DFT results

According to GGA-PBE, ordered BiAl0.5Ga0.5O3 (space group R3) has an energy of formation of -1.7 eV/atom.